Formula  Case  Method  Remark  Result
melt-quenched SiO$_{2}$ thin film on MnP-type RhSi(010)  overlayer of 38 atoms/nm², configurational average (n = 2), 142 Å² surface supercell  r²SCAN + Boltzmann transport  this method missed its lab check on pure metals; a learned potential made the layer  1 - p (0 for a specular surface) 0.929; one surface's contribution to (ρ − ρ$_{0}$)d in a thick film, averaged over all current directions 185.01 μΩ cm nm; thickness-normalised excess resistivity Δρ·d for one surface of a thick film, current in the [100] direction 322.54 μΩ cm nm; thickness-normalised excess resistivity Δρ·d for one surface of a thick film, current in the [001] direction 48.81 μΩ cm nm
AlN(10$\bar{1}$0) with one NH$_{2}$ on each surface Al atom and one H on each surface N atom  F atom (in F5W; bonded to W; accepting 2 H bonds from N; one of 4 alike) of the adsorbed product of the step N-H* + WF6 → N-WF5* + HF, surface concentration Γ = 1.08 nm⁻²  PBEsol ΔSCF on r²SCAN+rVV10 geometries  not checked against measurements; the product may have lower forms  F 1s core-level shift with respect to W-bound F in gaseous WF$_{6}$ -4.66 eV
gaseous Sr(Me-amd)2  Me-amd: N,N'-dimethylacetamidinato  PBE0-D3(BJ)  -  d$_{min}$(Sr-N), central atom to ligand 2.477 Å; longest center-to-ligand Sr-N distance 2.480 Å; IAO net atomic charge on the central strontium atom 1.79 e; central-atom Sr charge from Bader charge analysis 1.64 e
gaseous VCl3(NHtBu)  -  ωB97M-V//PBE0-D3(BJ)  -  ground-state spin multiplicity, M = 2S + 1 2
an adlayer of N(CH3)3 on Al-terminated Al3Ti(110)  1.4 nm² cell  rev-vdW-DF2  not checked against measurements  average E$_{ads}$ at 0.7 adsorbates/nm², negative for exothermic adsorption -1.04 eV; average E$_{ads}$ at 1.4 adsorbates/nm², negative for exothermic adsorption -0.99 eV; average E$_{ads}$ at 2.1 adsorbates/nm², negative for exothermic adsorption -0.93 eV
α-cristobalite SiO$_{2}$(101) with 4.9 Q³ silanols/nm²  S atom (bonded to O and Si of the surface) of reacted atomic S (turned into HOS (with OH from the slab, on Si)), surface concentration Γ = 0.61 nm⁻²  HSE06 ΔSCF on r²SCAN+rVV10 geometries  its lab check passed, but had no case like this; other products may be lower  E$_{B}$(S 2p3/2) (adsorbate-free surface E$_{vac}$ = 0, calibrated to one experimental line) 169.64 eV
the gas-phase reaction IrF3 + NH3 → IrF2(NH2) + HF  -  ωB97M(2)//PBE0-D3(BJ)  not checked against measurements; a ground state's spin is unsure  ΔH_298K for the reaction -86.6 kJ/mol
hydroxylated monoclinic ZrO$_{2}$($\bar{1}$11) slab carrying 2.3 terminal OH groups, 2.3 bridging OH groups and 2.3 H$_{2}$O molecules per square nanometer  band of the bend of OH bonded to two Zr (the higher in wavenumber of 2 such; 3 modes per cell), 1.3 nm² supercell  PBEsol  not checked against measurements  infrared intensity I$_{⊥}$ (per cell, field perpendicular to the surface plane) 5.1 km/mol